First-principles data

When the complex formation step Au(NO₃)(H₂O) + NO₃⁻ ⇄ Au(NO₃)₂⁻ + H₂O in aqueous medium (ligand, in any protonation state: nitrate) is calculated with r²SCAN-D4/SMD//B3LYP-D4 with 12 explicit outer waters (remark: the same calculation in ωB97M-V/SMD missed its lab check; the method's mean absolute error on like measurements is 2.9 log units), the base-10 logarithm of the binding constant K at 25 °C is -3.3.